Computed values

RPBE ΔSCF on r2SCAN+rVV10 geometries run on clean (111) surface of platinum, surface Pt atom (bonded to 9 Pt, and to Cl of the adsorbate; level with the adsorbate-free surface's top heavy atom; one of 4 alike) beside the adsorbed product of the step HfCl4 → HfCl3* + Cl*, adsorption density 0.94 nm⁻² (remark: its lab check passed, but had no case like this; the program warned about the relaxation's electronic state; the product may have lower forms) finished: Pt 4f7/2 binding energy (referenced to the Fermi level, calibrated to one measured line) = 70.92 eV, Pt 4f7/2 relative binding energy (substrate line set to zero) = -0.14 eV